First-principles data

r2SCAN+U+rVV10 predicts that Cu5O2(AsO4)2 [P-1] has a volume of 11.3 Å³/atom.
r2SCAN+rVV10 gives orthorhombic Re2Rh [Cmcm] a density of 18.58 g/cm³, an energy above competing phases of 29 meV/atom, a cohesive energy of 7.43 eV/atom and a states at Fermi level of 0.66 per eV per atom.